At the DFT-PBEsol level, molybdenum phosphide [Fm-3m] shows an E_f of -0.06 eV per atom.
According to vdW-DF-cx, the zirconium tungsten aluminum carbide Zr3W3Al2C4 [P3m1] has an E_f of -0.51 eV per atom.
According to DFT (r2SCAN), Mg3In2O5F2 [I4/mmm] has an E_f of -2.15 eV per atom.
At the SevenNet-0 (machine-learned potential) level, the ruthenium cobalt palladium silicide Ru2CoPdSi8 [R-3m] shows an E_f of -0.40 eV per atom.
According to SevenNet-l3i5 (machine-learned potential), ordered Cd0.25Hg0.25Zn0.5S [P3m1] (ordering with P3m1 symmetry, 10% of pairs unlike) has an E_f of -0.57 eV per atom.
According to DFT-PBE, the holmium dysprosium vanadium boride HoDy4V2B6 [R-3m] has an E_f of -0.41 eV per atom.
At the revTPSS level, Sr2ZrSnO6 [I4/m] (remark: doubtful: it includes the strain energy of another functional's geometry) shows an E_f of -2.86 eV per atom.
At the PBE+rVV10L level, tungsten diarsenide [I4/mmm] (remark: doubtful: it includes the strain energy of another functional's geometry) shows an E_f of 0.22 eV per atom.
According to r²SCAN+rVV10, the sodium copper selenide NaCu4Se3 [P4/mmm] (remark: doubtful: it includes the strain energy of another functional's geometry) has an E_f of -0.38 eV per atom.
At the PBE+U level, Na2Mn2Ga2O7 [P-3m1] shows an E_f of -1.70 eV per atom.
At the rSCAN level, the hafnium ruthenium palladium silicide HfRuPdSi2 [I-4m2] (remark: doubtful: it includes the strain energy of another functional's geometry) shows an E_f of -0.72 eV per atom.
According to DFT (LDA), Ge7Sn [R3] has an E_f of 0.12 eV per atom.
At the DFT-PBEsol level, pyrochlore Sb2Mn2O7 (remark: not the ground state) shows an E_f of -1.46 eV per atom.
According to PET-OMat-S (machine-learned potential), Li2HgBi [F-43m] has an E_f of -0.26 eV per atom.
At the DFT-PBE level, the vanadium chromium oxide V3CrO8 [C2/m] shows an E_f of -2.27 eV per atom.
According to DFT (r2SCAN), lutetium tantalate [P-4m2] (remark: doubtful: it includes the strain energy of another functional's geometry) has an E_f of -3.45 eV per atom.
According to DFT (LDA), Mn3FeSi4 [R3] (remark: doubtful: it includes the strain energy of another functional's geometry) has an E_f of -0.56 eV per atom.
At the DFT-PBE level, the holmium cobalt nickel silicide HoCo8NiSi2 [I41/amd] shows an E_f of -0.34 eV per atom.
At the DFT (LDA) level, Sc5In2N7 [C2/m] (remark: doubtful: it includes the strain energy of another functional's geometry) shows an E_f of -1.61 eV per atom.
At the DFT-PBE level, Ge9Si5 [R3m] shows an E_f of 0.02 eV per atom.
At the PET-OMAD-S (machine-learned potential) level, ordered Cd0.5Mg0.5Se [P-6m2] (remark: doubtful: it includes the strain energy of another functional's geometry) shows an E_f of -0.62 eV per atom.
At the DFT-PBEsol level, the calcium manganese rhenium sulfide Ca3MnReS7 [I4mm] shows an E_f of -1.02 eV per atom.
According to AM05, the hafnium zirconium platinum selenide HfZrPtSe6 [P3m1] (remark: doubtful: it includes the strain energy of another functional's geometry) has an E_f of -1.00 eV per atom.
According to PET-OMAD-S (machine-learned potential), Pb2SSe [Amm2] (remark: doubtful: it includes the strain energy of another functional's geometry) has an E_f of -0.49 eV per atom.
At the PBE+D3(BJ) level, B4N2PAs [Imm2] shows an E_f of 0.44 eV per atom.
At the DFT (LDA) level, FeNi3B2 [Fmm2] (remark: doubtful: it includes the strain energy of another functional's geometry) shows an E_f of -0.28 eV per atom.
According to MACE-MPA-0 (machine-learned potential), the zirconium hafnium tin telluride Zr2HfSnTe8 [P2/m] has an E_f of -0.69 eV per atom.
At the DFT (LDA) level, ScHO2 [Cmc21] (remark: doubtful: it includes the strain energy of another functional's geometry) shows an E_f of -2.96 eV per atom. In the lab, ScHO2 (orthorhombic) shows a formation enthalpy of -1093.3 kJ/mol (298 K).
According to DFT (LDA), CsScMo2O8 [P-3m1] (remark: doubtful: it includes the strain energy of another functional's geometry) has an E_f of -2.69 eV per atom.
At the r²SCAN+D3(BJ) level, Cd2Zn2S3Se [Pm] (remark: doubtful: it includes the strain energy of another functional's geometry) shows an E_f of -0.84 eV per atom.
At the DFT (LDA) level, WSSe [P-3m1] shows an E_f of -0.82 eV per atom.
At the PET-OMat-S (machine-learned potential) level, GeSi13 [R3m] shows an E_f of 0.00 eV per atom.